Calculated properties

Formula & Method & Remark & Result \\
\hline
gas-phase reaction Hf(NEtMe)(OMe)3 → HfH(OMe)3 + MeN=CHMe & transition-state theory on r²SCAN-D4//PBE0-D3(BJ) & not checked against measurements; the saddle lies below the separated products & log10 of the high-pressure rate constant in s⁻¹ (300 °C) -1.9; log10 of the high-pressure rate constant in s⁻¹ (400 °C) 0.4 \\
gas-phase reaction AlH2(SiH3) → AlH + SiH4 & transition-state theory on CCSD(T)//PBE0-D3(BJ) & not checked against measurements & log10 of the high-pressure rate constant in s⁻¹ (400 °C) -1.5 \\